| crystal | space group | method | enthalpy of mixing ΔH_mix from the R-3m end members GeAs2Te4 and SnAs2Te4 [meV/atom] |
|---|---|---|---|
| SnGeAs4Te8 | C2/m, No. 12 | r²SCAN+rVV10 | 3.831 |